First-principles data

Crystal	System	Functional	Remark	Segregation energy at the most stable site, relative to an interstitial site in bulk Rh (negative = favorable segregation) [eV]
C at the Rh(111)/TiN(001) coincidence interface	one solute atom per 1.00 nm², matched at 16:11 surface cells, rotated by 4.3°, TiN strained by 2.4% and -0.8%	r2SCAN	not checked against measurements; an idealized interface, with no sites tried inside the TiN	-0.53
C at the coincidence interface of Rh(111) with Si-terminated 3C-SiC(111)	one solute atom per 0.75 nm², matched at 4:3 surface cells, rotated by 30°, SiC strained by 0.7% and 0.7%	PBEsol	not checked against measurements; an idealized interface, with no sites tried inside the SiC	-0.36